First-principles data

At the PBEsol level, the (010) facet of orthorhombic TiHf2C3 (Immm, orthorhombic) (6.8 Å thick film) shows a surface energy of 1.9 J/m².
At the PBE level, a (110) film of MnSb4 (about 8 Å thick, with P for the outermost Sb) shows a density of states within about 0.2 eV of the Fermi level of 0.488 states/eV per atom, a spin polarisation near the Fermi level of 9.81 % and a largest spin moment on one atom of 3.418 μB.
At the PET-MAD-S 1.6 (machine-learned potential) level, a neutral tantalum-site vacancy (V_Ta) in trigonal TaZrCN (P3m1, trigonal) (supercell size: 36 atoms, reference: pure elements) shows a formation energy of 5.1 eV.
According to PET-OMat-S (machine-learned potential), trigonal Ta2HfC3 (P-3m1, trigonal) (remark: without LO-TO splitting) has a highest zone-center phonon frequency of 631 cm⁻¹.
According to r2SCAN, the (10-10) surface of V2WC3 (P-62c) (4.3 Å film) has a density of states within about 0.2 eV of the Fermi level of 0.950 states/eV per atom.
At the HSE06@PBE level, the (11-20) surface of MgCd2S2Se (P3m1) (6.3 Å film) shows a theoretical smallest direct gap of 2.905 eV.
At the PBE level, tetragonal WMoCaSrO8 (I-4, tetragonal) shows a formation energy of -2.6 eV per atom.
At the PBEsol level, the (010) surface of GaPN2O (Cm) (8.8 Å film) shows an ionization potential of 7.2 eV.
According to PBEsol, an ultrathin sheet of Sb3GaSe2S2Te2 (remark: doubtful: the cell and its end members may not have kept one structure) has an energy of mixing from Sb3GaSe4Te2 and Sb3GaS4Te2 as such sheets of 12.11 meV/atom.
According to LDA, the (11-20) facet of trigonal ordered Cd0.5Zn0.5S (P3m1, trigonal) (6.0 Å thick film) has an ionization potential of 6.4 eV.
At the PET-OMat-S+D3(BJ) (machine-learned potential) level, a sulfur-on-bromine substitution (S_Br) in matlockite-type PbFBr (site fraction 1/8) shows a substitution energy of 2.2 eV.
At the r²SCANh level, an arsenic-on-sulfur substitution (As_S) (site 2 of 3) in trigonal ordered GaSe0.25S0.75 (P3m1, trigonal) (site fraction 1/12) (remark: doubtful) shows a net spin moment of the cell of 0.500 μB and a largest spin moment on one atom of 0.130 μB.